Computed values

O-vacancy defect in a-In-Ga-Zn-O of metal composition In:Ga:Zn = 1:1:2 (atomic), 162-atom sample no. 2, Fermi level at the conduction band minimum, against ½O2 by DD-PBE0 (remark: a learned potential made the glass; not checked against measurements) -> min. E_f over sites (charge state +2) 3.10 eV, min. E_f over sites (charge state 0) 2.64 eV
interstitial H in amorphous In-Ga-Zn oxide (In:Ga:Zn = 5:1:6), 162-atom sample no. 1, Fermi level at the conduction band minimum, against ½H2 by HSE06 (relaxed in HSE06) (remark: a learned potential made the glass; not checked against measurements) -> min. E_f over sites (charge state +1) -1.21 eV, lowest formation energy over sites at charge -1, considering only hydride configurations at -1 1.04 eV
H interstitial in amorphous In-Ga-Zn-O (In:Ga:Zn = 1:1:4), mean over samples, Fermi level at the conduction band minimum, against ½H2 by HSE06 (relaxed in HSE06) (remark: a learned potential made the glass; not checked against measurements) -> min. E_f over sites (charge state +1) -0.97 eV, lowest formation energy over sites at charge -1, considering only hydride configurations at -1 0.57 eV
H at an interstitial site in low-density amorphous InGaZnO4, ρ = 5.53 g cm⁻³, 168-atom sample no. 3, Fermi level at the conduction band minimum, against ½H2 by DD-PBE0 (remark: a learned potential made the glass; not checked against measurements; includes a lasting rearrangement of the glass) -> minimum formation energy across sites in the -1 charge state (O–H configuration with two electrons trapped nearby) -0.45 eV
an O vacancy in amorphous In-Ga-Zn oxide (In:Ga:Zn = 5:1:3), 168-atom sample no. 5, Fermi level at the conduction band minimum, against ½O2 by HSE06 (remark: a learned potential made the glass; not checked against measurements; corrected for the glass's own relaxation) -> min. E_f over sites (charge state 0) 2.17 eV
an O vacancy in amorphous In-Ga-Zn oxide (In:Ga:Zn = 1:4:1), 174-atom sample no. 6, Fermi level at the conduction band minimum, against ½O2 by HISS (remark: a learned potential made the glass; not checked against measurements) -> min. E_f over sites (charge state +2) 4.48 eV, min. E_f over sites (charge state 0) 2.99 eV
H interstitial in amorphous Ga-Zn-O (Ga:Zn = 2:1), 168-atom sample no. 8, Fermi level at the conduction band minimum, against ½H2 by DD-PBE0 (remark: a learned potential made the glass; not checked against measurements; includes a lasting rearrangement of the glass) -> minimum formation energy across sites in the -1 charge state (O–H configuration with two electrons trapped nearby) -0.57 eV
oxygen vacancy in amorphous gallium–zinc oxide (Ga:Zn atomic ratio 1:2), 156-atom sample no. 2, Fermi level at the conduction band minimum, against ½O2 by HSE06 (remark: a learned potential made the glass; not checked against measurements) -> min. E_f over sites (charge state +2) 2.70 eV
H interstitial in amorphous Ga-Zn-O (Ga:Zn = 1:1), 162-atom sample no. 2, Fermi level at the conduction band minimum, against ½H2 by HSE06 (remark: a learned potential made the glass; not checked against measurements; includes a lasting rearrangement of the glass) -> minimum formation energy across sites in the -1 charge state (O–H configuration with two electrons trapped nearby) -0.30 eV
an O vacancy in amorphous In-Ga oxide (In:Ga = 1:5), 180-atom sample no. 6, Fermi level at the conduction band minimum, against ½O2 by HSE06 (relaxed in HSE06) (remark: a learned potential made the glass; not checked against measurements) -> min. E_f over sites (charge state 0) 2.32 eV
H interstitial in amorphous Ga2O3, 180-atom sample no. 2, Fermi level at the conduction band minimum, against ½H2 by HSE06 (remark: a learned potential made the glass; not checked against measurements) -> min. E_f over sites (charge state +1) -0.04 eV, lowest formation energy over sites at charge -1, considering only hydride configurations at -1 -0.25 eV
H interstitial in amorphous In-Ga-Zn-O (In:Ga:Zn = 4:1:1), 174-atom sample no. 6, Fermi level at the conduction band minimum, against ½H2 by r²SCAN (remark: a learned potential made the glass; not checked against measurements; the trap may ionise in a larger cell; includes a lasting rearrangement of the glass) -> minimum formation energy across sites in the -1 charge state (O–H configuration with two electrons trapped nearby) -0.29 eV
an O vacancy in amorphous In-Ga-Zn oxide (In:Ga:Zn = 4:2:3), 168-atom sample no. 4, Fermi level at the conduction band minimum, against ½O2 by HSE06 (remark: a learned potential made the glass; not checked against measurements) -> min. E_f over sites (charge state +2) 1.90 eV, min. E_f over sites (charge state 0) 2.52 eV
O-vacancy defect in a-In-Ga-Zn-O of metal composition In:Ga:Zn = 10:1:1 (atomic), 177-atom sample no. 6, Fermi level at the conduction band minimum, against ½O2 by HSE06 (remark: a learned potential made the glass; not checked against measurements; corrected for the glass's own relaxation) -> min. E_f over sites (charge state +2) 1.01 eV, min. E_f over sites (charge state 0) 2.05 eV
O-vacancy defect in a-In-Ga-Zn-O of metal composition In:Ga:Zn = 2:3:1 (atomic), mean over samples, Fermi level at the conduction band minimum, against ½O2 by HSE06 (remark: a learned potential made the glass; not checked against measurements) -> min. E_f over sites (charge state +2) 2.10 eV, min. E_f over sites (charge state 0) 2.46 eV
H interstitial in amorphous In-Zn-O (In:Zn = 2:1), 168-atom sample no. 7, Fermi level at the conduction band minimum, against ½H2 by HSE06 (remark: a learned potential made the glass; not checked against measurements) -> min. E_f over sites (charge state +1) -1.38 eV, lowest formation energy over sites at charge -1, considering only hydride configurations at -1 0.91 eV